DFT results

crystal & space group & case & experiment & theory & remark & result \\
\hline
stillwellite-type BaBAsO5 & - & (21-30) facet, terminated by O (out of BaAsO), with O, BaAs (out of Ba2BAs2O), O, O (out of BO2), O (out of BaAsO), O, BaBAs (out of Ba2BAs2O), BO (out of BO2), 2 O, O, O, O, O, BO (out of BO2) and BaAsO beneath, from the bulk band edges & - & r2SCAN & - & VBM depth below vacuum 7.17 eV \\
potassium tetrahydridoborate & P42/nmc & Ge substitutional on B, μ_i fixed by the host's decomposition phases & - & r2SCAN with HSE06 band edges & - & formation energy (E_F = E_g/2) 2.45 eV \\
Mn5Fe3 & Cmmm & (1 1 0) facet, Fe-terminated, with Mn beneath & - & r2SCAN & - & workfunction 3.78 eV \\
Ni(VO)2(PO4)2 & P21/c & (0 1 0) facet, terminated by a half layer of O, with V beneath, from the bulk band edges & - & r2SCAN+U & - & VBM depth below vacuum 6.23 eV \\
BaCuSF & P4/nmm & Ba on Cu's site & - & DD-RSH-CAM & further charges may be stable & (+/0) defect level above the top of the valence band 3.06 eV; (+/0) defect level below the bottom of the conduction band 0.69 eV; (0/-) defect level above the top of the valence band 3.32 eV; (0/-) defect level below the bottom of the conduction band 0.43 eV; (-/3-) defect level above the top of the valence band 3.68 eV; (-/3-) defect level below the bottom of the conduction band 0.07 eV \\
HfSn2 & P6222 & (11-21) surface, ending in HfSn2 over HfSn2 and HfSn2 & - & r2SCAN & - & workfunction 4.18 eV \\
CdGa4As4Se & R3m & (11-20) facet, CdGa4As4Se-terminated, with CdGa4As4Se beneath & - & r2SCAN & - & outward relaxation of surface Cd atoms relative to the slab center -0.20 angstrom; outward relaxation of surface As atoms relative to the slab center 0.18 angstrom; outward relaxation of surface Se atoms relative to the slab center 0.47 angstrom \\
Ti2Si2O7 & C2/m & (1 1 0) facet, terminated by 2 O, with Ti beneath, from the bulk band edges & - & r2SCAN+U & - & E_vac − E_CBM 3.07 eV \\
α-trigermanium tetranitride & - & Sb substitutional on Ge, equilibrated with the material's decomposition phases, lattice site 6c (0.08, 0.51, 0) & - & r2SCAN with HSE06 band edges & - & energy of formation for net charge +1 with the electron chemical potential at the VBM 0.44 eV; energy of formation for net charge -1 with the electron chemical potential at the VBM 6.61 eV \\
In7GaP8 & F-43m & Si substitutional on Ga, at the defect's most favorable μ limit & - & r2SCAN+rVV10 with HSE06 band edges & - & energy of formation for net charge +1 with the electron chemical potential at the VBM -0.62 eV; energy of formation for net charge 0 with the electron chemical potential at the VBM 0.77 eV \\
Tl4S3 & P21/c & (1 1 0) facet, terminated by 3 Tl, with TlS2 beneath, from the bulk band edges & - & HSE06 & - & VBM depth below vacuum 4.75 eV \\
hafnium zirconate & Pc & Ga–Sc defect pair (Ga(Hf)–Sc(Hf)), chemically ordered alloy & - & HSE06 & Ga_Hf–Sc_Hf(-4) can rearrange into a lower defect; some electrons of Ga_Hf–Sc_Hf(-4) may be the host's own; the host may rearrange around Ga_Hf–Sc_Hf(-4) & (2-/4-) defect level above the top of the valence band 5.40 eV; (2-/4-) defect level below the bottom of the conduction band 0.18 eV \\
Mg4SnSe6 & Cc & vacant Sn site, at the defect's most favorable μ limit & - & r2SCAN+rVV10 with HSE06 band edges & further charges may be stable & energy of formation for net charge -4 with the electron chemical potential at the VBM 9.87 eV \\
full-Heusler Co2MnSi & - & Ge as a dilute alloying solute & - & r2SCAN & it replaces Si; with a chemical potential of -1.51 eV for the replaced atom & solution energy relative to the elemental solute -0.60 eV \\
YNiGe & Pnma & (001) surface, ending in Y over NiGe & - & r2SCAN & - & workfunction 2.04 eV \\
V2O5 & Pnma & Mo on V's site, site 4c at 0.37 0.25 0.02 & - & r2SCAN+rVV10 with HSE06 band edges & - & FWHM at 300 K of the luminescence from hole capture by a centre of charge 0 0.39 eV \\
LiNb10O18 & P21/c & neutral Li vacancy, Li-rich & - & r2SCAN & Another defect let the crystal relax to a form that is 18 meV per atom lower, so the crystal is unstable at 0 K, and these numbers are for the undistorted form & formation enthalpy 0.94 eV \\
Ga4SiO8 & C2/m & Cl substitutional on O, 4i Wyckoff site with reduced coordinates (0.35, 0, 0.54) & - & r2SCAN with HSE06 band edges & - & E_ZPL (hole capture, initial charge 0) 3.65 eV; Franck-Condon shift d_FC for capture of a hole by a center of charge 0 1.25 eV; mean phonon energy of the q → q + 1 hole-capture transition with q = 0 58 meV; Huang–Rhys factor S (lower bound, hole capture, q = 0) 21.6; classical barrier for nonradiative hole capture in charge state 0 1.14 eV; peak emission energy E_em for hole capture at charge 0 (if radiative) 2.39 eV \\
YOF & R-3m & Ag migration by the interstitial mechanism, rhombohedral, charge +1 & - & HSE06 & - & 3D migration barrier 2.73 eV \\
geikielite (magnesium titanium trioxide) & - & - & density = 3.91 g/cm³ (298 K) & r2SCAN & - & energy above hull (E_hull) 0.0 meV per atom; cohesive energy 6.22 eV per atom; density ρ 3.90 g/cm^3 \\
CaF2 & Fm-3m & vacancy of F next to interstitial H & - & r2SCAN & the atom fills the vacancy & (2+/0) defect level above the top of the valence band 3.55 eV \\
Sr3Ga3N5 & P-1 & (1 0 0) facet, N-terminated, with 2 Sr beneath, from the bulk band edges & - & HSE06 & - & VBM depth below vacuum 3.61 eV \\
Cu2GaAlTe4 & I-4 & vacant Cu site, 2c site (0, 0.5, 0.25), most favorable growth conditions for this defect & - & r2SCAN+rVV10 with HSE06 band edges & - & energy of formation for net charge 0 with the electron chemical potential at the VBM 0.42 eV; energy of formation for net charge -1 with the electron chemical potential at the VBM 0.46 eV \\
stannite Ag2CdSnS4 & - & vacant S site & - & r2SCAN+rVV10 with HSE06 band edges & - & (2+/0) defect level above the top of the valence band 0.28 eV; (2+/0) defect level below the bottom of the conduction band 1.03 eV \\
C18H20N4NiO6 & P-1 & (0 0 1) facet, H-terminated, with H, C, H, N, 2 C, CH, 2 C and N beneath & - & r2SCAN+rVV10 & - & outward relaxation of surface H atoms relative to the slab center -0.03 angstrom \\
Sr2TbAlSe5 & Cmc21 & vacant Se site, at (0, 0.5, 0.91), Wyckoff 4a & - & r2SCAN+rVV10 with HSE06 band edges & further charges may be stable & E_ZPL (hole capture, initial charge +1) 1.24 eV; Franck-Condon shift d_FC for capture of a hole by a center of charge +1 1.09 eV; mean phonon energy of the q → q + 1 hole-capture transition with q = +1 19 meV; Huang–Rhys factor S (lower bound, hole capture, q = +1) 56.7; classical barrier for nonradiative hole capture in charge state +1 0.01 eV \\
Co4Ni & I4/m & (1 0 1) facet, Co-terminated, with Co and Ni beneath & - & r2SCAN & - & outward relaxation of surface Co atoms relative to the slab center -0.17 angstrom \\
orthorhombic perovskite lanthanum gallium oxide & - & Nd substitutional on La, at the defect's most favorable μ limit & - & r2SCAN with HSE06 band edges & further charges may be stable & energy of formation for net charge 0 with the electron chemical potential at the VBM 0.04 eV \\
Ti3Te2 & I4/mmm & - & - & r2SCAN+rVV10 & - & magnetic moment per atom 0.00 μB/atom \\
chalcopyrite copper indium ditelluride & - & - & formation enthalpy = -107.1 kJ/mol & r2SCAN+rVV10 & - & ΔH_f -0.33 eV per atom \\
Cu2HgSiTe2Se2 & C2 & Li substitutional on Hg, at the defect's most favorable μ limit & - & r2SCAN+rVV10 with HSE06 band edges & - & formation energy (E_F = E_g/2) 0.09 eV \\
Sc3WO7 & C2221 & (1 1 0) facet, terminated by a half layer of O, with 2 O, O, Sc2W2, O, 2 O, 2 O and 2 O beneath, from the bulk band edges & - & r2SCAN+U & - & E_vac − E_CBM 4.25 eV \\